compound & symmetry & theory & remark & result \\
\hline
InNiLa3S7 & P63, #173 & r²SCAN and HSE06 & - & ε_∞ 6.31; vibrational part of the static dielectric constant 9.85; refractive index (RI) 2.51; optical anisotropy Δn 0.049; normal-incidence reflectance below the band gap 0.185; α_e 43.2 Å³ per formula unit \\
BaCaAuBi & F-43m & HSE06 & - & ε_∞ 22.7; refractive index (RI) 4.77; optical anisotropy Δn 0.000; normal-incidence reflectance below the band gap 0.427; α_e 26.3 Å³ per formula unit \\
InAlP2Se8 & P222 & HSE06 & - & ε_∞ 4.84; refractive index (RI) 2.20; optical anisotropy Δn 0.079; normal-incidence reflectance below the band gap 0.140; α_e 48.1 Å³ per formula unit \\
BaKPO4 & Pnma, #62 & r2SCAN & - & ε_∞ 2.75; vibrational part of the static dielectric constant 6.69; refractive index (RI) 1.66; optical anisotropy Δn 0.008; normal-incidence reflectance below the band gap 0.061; α_e 9.60 Å³ per formula unit \\
SbSBr & Pnma & r²SCAN and r²SCAN+rVV10 & - & ε_∞ 7.51; vibrational part of the static dielectric constant 91.4; refractive index (RI) 2.74; optical anisotropy Δn 0.707; normal-incidence reflectance below the band gap 0.217; α_e 13.1 Å³ per formula unit \\
YS2 & C2/m, #12 & r2SCAN & - & ε_∞ 6.21; vibrational part of the static dielectric constant 4.98; refractive index (RI) 2.49; optical anisotropy Δn 0.379; normal-incidence reflectance below the band gap 0.183; α_e 10.4 Å³ per formula unit \\
ScLu3O6 & R-3, #148 & r2SCAN & - & ε_∞ 3.94; vibrational part of the static dielectric constant 8.62; refractive index (RI) 1.98; optical anisotropy Δn 0.019; normal-incidence reflectance below the band gap 0.109; α_e 15.8 Å³ per formula unit \\
Te4O9 & R-3, #148 & HSE06 & - & ε_∞ 4.39; refractive index (RI) 2.10; optical anisotropy Δn 0.321; normal-incidence reflectance below the band gap 0.125; α_e 23.0 Å³ per formula unit \\
Na2Ni3(PO4)2(OH)2 & C2/m & r²SCAN+U and HSE06 & - & ε_∞ 2.88; vibrational part of the static dielectric constant 8.98; refractive index (RI) 1.70; optical anisotropy Δn 0.030; normal-incidence reflectance below the band gap 0.067; α_e 17.8 Å³ per formula unit \\
V3MoO6 & R3 & HSE06 & - & ε_∞ 6.54; refractive index (RI) 2.56; optical anisotropy Δn 0.139; normal-incidence reflectance below the band gap 0.192; α_e 16.4 Å³ per formula unit \\
Cu2BaSiS4 & I222, #23 & HSE06 & - & ε_∞ 5.08; refractive index (RI) 2.25; optical anisotropy Δn 0.099; normal-incidence reflectance below the band gap 0.149; α_e 24.6 Å³ per formula unit \\
NdEr3S6 & P21/m & r2SCAN & - & ε_∞ 6.35; vibrational part of the static dielectric constant 9.13; refractive index (RI) 2.52; optical anisotropy Δn 0.041; normal-incidence reflectance below the band gap 0.187; α_e 35.4 Å³ per formula unit \\
GaZn2AgTe4 & I-42m, #121 & r²SCAN and r²SCAN+rVV10 & - & ε_∞ 8.77; vibrational part of the static dielectric constant 2.33; refractive index (RI) 2.96; optical anisotropy Δn 0.000; normal-incidence reflectance below the band gap 0.245; α_e 40.1 Å³ per formula unit \\
Ga2La4O9 cuspidine & - & r2SCAN & - & ε_∞ 3.73; vibrational part of the static dielectric constant 12.2; refractive index (RI) 1.93; optical anisotropy Δn 0.020; normal-incidence reflectance below the band gap 0.101; α_e 27.9 Å³ per formula unit \\
MnRbO4 & Pnma, #62 & r2SCAN & - & ε_∞ 2.76; refractive index (RI) 1.66; optical anisotropy Δn 0.018; normal-incidence reflectance below the band gap 0.062; α_e 9.06 Å³ per formula unit; frequency of the highest polar LO mode 1027 cm^-1 \\
ilmenite KSbO3 & - & r2SCAN & - & ε_∞ 3.02; vibrational part of the static dielectric constant 4.06; refractive index (RI) 1.74; optical anisotropy Δn 0.166; normal-incidence reflectance below the band gap 0.073; α_e 7.40 Å³ per formula unit \\
Sr2MgWO6 & I4/m & r2SCAN & - & ε_∞ 4.05; vibrational part of the static dielectric constant 16.9; refractive index (RI) 2.01; optical anisotropy Δn 0.011; normal-incidence reflectance below the band gap 0.113; α_e 14.9 Å³ per formula unit \\
HgCuAgSiS4 & I-4, #82 & r2SCAN & - & ε_∞ 8.02; vibrational part of the static dielectric constant 5.78; refractive index (RI) 2.83; optical anisotropy Δn 0.185; normal-incidence reflectance below the band gap 0.229; α_e 27.7 Å³ per formula unit \\
CuYSrTe3 & Cmcm, #63 & r²SCAN and r²SCAN+rVV10 & - & ε_∞ 8.23; vibrational part of the static dielectric constant 8.04; refractive index (RI) 2.87; optical anisotropy Δn 0.174; normal-incidence reflectance below the band gap 0.233; α_e 29.7 Å³ per formula unit \\
CaC2-type SrC2 & - & r2SCAN & - & ε_∞ 3.36; vibrational part of the static dielectric constant 5.63; refractive index (RI) 1.83; optical anisotropy Δn 0.182; normal-incidence reflectance below the band gap 0.087; α_e 6.02 Å³ per formula unit \\
MnZn2CaF8 & I-4, #82 & HSE06 & - & ε_∞ 2.28; refractive index (RI) 1.51; optical anisotropy Δn 0.010; normal-incidence reflectance below the band gap 0.041; α_e 10.3 Å³ per formula unit \\
FeZnCa2Si4O12 & C2, #5 & r²SCAN+U and HSE06 & - & ε_∞ 2.97; vibrational part of the static dielectric constant 6.26; refractive index (RI) 1.72; optical anisotropy Δn 0.032; normal-incidence reflectance below the band gap 0.071; α_e 21.2 Å³ per formula unit \\
distorted inverse spinel VCuLiO4 & - & HSE06 & - & ε_∞ 4.23; refractive index (RI) 2.06; optical anisotropy Δn 0.214; normal-incidence reflectance below the band gap 0.120; α_e 8.78 Å³ per formula unit \\
Ba3AsN & C2/m, #12 & r²SCAN and r²SCAN+rVV10 & has imaginary modes & ε_∞ 8.78; vibrational part of the static dielectric constant 29.6; refractive index (RI) 2.96; optical anisotropy Δn 0.296; normal-incidence reflectance below the band gap 0.245; α_e 26.0 Å³ per formula unit \\